* amorphous InGaZnO<sub>4</sub> with a low mass density of 5.53 g cm⁻³, Zn atom (bonded to 5 O; 3.65 Å from the defect) at an O vacancy holding one H (charge +1; as H on metal; the missing O was bonded to 3 In and 1 Zn; nearest metals In at 1.8 Å, In at 2.5 Å, In at 2.8 Å, In at 2.9 Å and Zn at 3.0 Å): r²SCAN (remark: not checked against measurements; a learned potential made the glass; without the cell's charged background, about 0.2 eV higher per unit of positive charge; with the core hole its sign may differ) initial-state Zn 1s binding-energy shift (relative to its element's mean in the defect-free film) -0.12 eV, initial-state Zn 1s binding-energy shift (relative to the same atom without the defect) 0.05 eV